Calculated properties

Formula, Space group, Functional, Enthalpy of formation [eV/atom]
rhombohedral ScAl3O6, "R3, #146", DFT (r2SCAN), -3.39
cubic KNaS, "P-43m, #215", r2SCAN+rVV10, -1.23